Calculated properties

Task: estimate the PBEsol on HSE06 geometries result for a defect pair of a vacancy on the oxygen sublattice and yttrium-site calcium in cubic yttrium sesquioxide (Ia-3) (charge 0, spin 1/2, on the Y site with 6 O at a mean 2.28 Å, about C1 symmetry, nucleus: Ca with 5 O at 2.27 to 2.36 Å, part of the defect, 4.22 Å from the atom with the most spin) (remark: the isotropic part lacks core polarization).
Answer: ⁴³Ca Fermi contact coupling -22.2 MHz and anisotropic ⁴³Ca hyperfine constant b (A∥ = a + 2b) -2.24 MHz

Q: What does DFT-HSE06 give for gallium-site calcium in monoclinic gallium sesquioxide (charge +1, spin 1, on the Ga site with 6 O at a mean 2.00 Å, about C1 symmetry, nucleus: Ca with 6 O at 2.16 to 2.31 Å, part of the defect, 2.31 Å from the atom with the most spin) (remark: the isotropic part lacks core polarization)?
A: The ⁴³Ca Fermi contact coupling is 1.63 MHz and the anisotropic ⁴³Ca hyperfine constant b (A∥ = a + 2b) is -0.33 MHz.